Computed values

crystal & space group & case & functional & remark & calculated min. direct gap [eV] \\
\hline
trigonal BaGaSnH & P3m1, No. 156 & (11$\bar{2}$0) facet, thickness t = 6.8 Å & HISS+SOC & doubtful: the cells may differ in a second way, such as a distortion that only some of them made, so their differences needn't come from the stated change & 0.793 \\
tetragonal RbNaSe & P4/nmm, No. 129 & (100) facet, thickness t = 7.2 Å & HSEsol & - & 2.332 \\